Au2AgSb (P4/mmm); rMS-RPBEl; enthalpy of formation 0.07 eV atom⁻¹
monoclinic LuMg3N3O3Y2 (#12); SevenNet-0 (machine-learned potential); enthalpy of formation -2.10 eV atom⁻¹